Calculated properties

Formula; Case; Theory; Remark; Adsorption energy penalty vs. the clean surface (positive = weaker binding) [eV]
NH2 on Ru(0001) + 1.9 Me-amd/nm² precoverage; 1.59 nm² cell, Me-amd: N,N'-dimethylacetamidinate; r2SCAN+rVV10//rev-vdW-DF2; "the same calculation in rev-vdW-DF2 missed its lab check on clean surfaces; the clean surface's cell may differ in width"; 0.26